Simulation summary

Compound & Symmetry & Functional & Result \\
\hline
CaZr2F10 & C2/c, monoclinic & r2SCAN & calculated least direct gap slope with log volume -0.44 eV; hydrostatic bulk modulus 47.3 GPa \\
Ni5(PO4)4 & P-1, triclinic & r²SCAN+U & hole mass (at 24° from [111]) 3.4 m_e; hole mass (at 15° from [1−10]) 5.3 m_e; hole mass (at 15° from [10−1]) 22 m_e \\
double perovskite Sr2HoNbO6 & - & r2SCAN & mean Bader basin volume (Sr) 16.5 Å³; mean Bader basin volume (Ho) 12.6 Å³; mean Bader basin volume (Nb) 8.8 Å³; mean Bader basin volume (O) 14.3 Å³ \\
SrMgIrZn & R3m, rhombohedral & r2SCAN & colour CIELAB (L*) 79; colour CIELAB (a*) 0.00; colour CIELAB (b*) -3; colour CIELAB (C*) 3 \\
RbBe4P3 & P4/mmm & r2SCAN & field gradient Vzz (Rb) -4.25 ×10²¹ V/m²; field gradient's asymmetry (Rb) 0.00; quadrupole coupling size (Rb) 13.7 MHz; highest NQR line (Rb) 6.87 MHz; field gradient Vzz (Be) -0.46 ×10²¹ V/m²; field gradient's asymmetry (Be) 0.55 \\
Cr3PtB3 & Cmcm, orthorhombic & r2SCAN & shear modulus 132 GPa; Young's modulus 317 GPa; Poisson ratio 0.20; density 8.90 g/cm³; hydrostatic bulk modulus 175 GPa; universal anisotropy index 0.58 \\
PtCrSe4 & C2/m, monoclinic & r²SCAN+rVV10 & net magnetic moment 0.0 μB per atom \\
MgSi & P21/m, monoclinic & r2SCAN & elastic constant (C44) 28.3 GPa; elastic constant (C55) 35.1 GPa; elastic constant (C66) 35.5 GPa; elastic constant (C15) 2.6 GPa; elastic constant (C25) 3.7 GPa; elastic constant (C35) 3.9 GPa \\